Formula; Space group; Theory; Energy of formation [eV per atom]
LiZn2InS4; I-42m; HSE06+D3; -1.03